Calculated properties

* cadmoselite (CdSe): PET-OMat-S (machine-learned potential) (remark: without LO-TO splitting) highest Γ-point phonon frequency 175 cm⁻¹
* MnFeGa2 (space group Fm-3m, cubic): DFT-HSE06 (remark: without LO-TO splitting) highest Γ-point phonon frequency 205 cm⁻¹
* C15 Cr2Zr (space group Fd-3m): DFT-PBEsol (remark: without LO-TO splitting) highest Γ-point phonon frequency 348 cm⁻¹
* Ta2MoPd (space group P4/mmm, tetragonal): DFT-HSE06 (remark: without LO-TO splitting) highest Γ-point phonon frequency 252 cm⁻¹